Computed values

SnF4(001), reaction Sn* + pyridine(g) → Sn(py)* (py = pyridine) at a top Sn atom (originally bonded to 6 F), 1.65 nm² cell by ωB97M-V//r2SCAN+rVV10 (remark: not checked against measurements) => ΔE_uptake of the ligand -1.86 eV
GaF₃(011̄2) at its fivefold site, reaction Ga* + F* + Ga(NMe2)3(g) → Ga(NMe2)* + GaF(NMe2)2(g) at a top Ga atom (originally bonded to 5 F), cell area 2.01 nm² by r2SCAN+rVV10 (remark: not checked against measurements; a state may be metastable; a structure isn't fully relaxed; its electronic state is in doubt) => ΔE_uptake of the ligand 0.75 eV
fluorinated α-Al2O3(0001), with 15.3 F per nm², reaction Al* + F* + H2(g) → AlH* + HF(g) at a top Al atom (originally bonded to 3 O and 3 F), 1.37 nm² cell by r2SCAN+rVV10 (remark: not checked against measurements) => ΔE_uptake of the ligand 2.21 eV
HfF₄ in the amorphous phase, reaction Hf(CH3)2* + F* + Al(CH3)3(g) → Hf(CH3)3* + AlF(CH3)2(g) at a top Hf atom (originally bonded to 6 F), cell area 1.39 nm² by RPBE//r2SCAN+rVV10 (remark: not checked against measurements; one site of one small amorphous model) => ΔE_uptake of the ligand 1.00 eV
(110) facet of MgF₂, reaction Mg(acac)* + F* + Sn(acac)2(g) → Mg(acac)2* + SnF(acac)(g) at a top Mg atom (originally bonded to 5 F), cell area 1.58 nm² by r2SCAN+rVV10 (remark: not checked against measurements; a state may be metastable) => ΔE_uptake of the ligand -0.01 eV
(101̄4) facet of NiCl₂, reaction Ni* + SMe2(g) → Ni(SMe2)* at a top Ni atom (originally bonded to 5 Cl), cell area 1.44 nm² by HSE06-D3(BJ)//r2SCAN+rVV10 (remark: not checked against measurements) => ΔE_uptake of the ligand -1.12 eV
bare (1̄11) surface of monoclinic HfO₂, reaction Hf(hfac)* + Hhfac(g) → Hf(hfac)2* + H* (on O) at a top Hf atom (originally bonded to 6 O), cell area 1.31 nm² by HSE06-D3(BJ)//r2SCAN+rVV10 (remark: not checked against measurements; a state may be metastable) => ΔE_uptake of the ligand -2.28 eV
fluorinated bixbyite In2O3(111), with 3.4 F per nm², reaction In* + F* + C2H6(g) → In(C2H5)* + HF(g) at a top In atom (originally bonded to 3 O and 3 F), 1.78 nm² cell by ωB97M-V//r2SCAN+rVV10 (remark: not checked against measurements; a state may be metastable) => ΔE_uptake of the ligand 2.00 eV